Task: estimate the PET-OMat-S (machine-learned potential) result for ZnCuRhAu in F4̄3m, no. 216.
Answer: Hill shear modulus 37.96 GPa, polycrystalline Young's modulus (Hill) 105.4 GPa, C11 170.2 GPa, C12 151.4 GPa, C44 86.57 GPa and polycrystalline Poisson's ratio ν (Hill average) 0.389

Q: What does PBEsol give for Be4Se3S in Amm2?
A: The max. Γ phonon freq. (computed cell) is 579.6 cm⁻¹ and the ΔH_mix relative to BeS (P42/mnm) and BeSe (P42/mnm) is 9.800 meV/atom.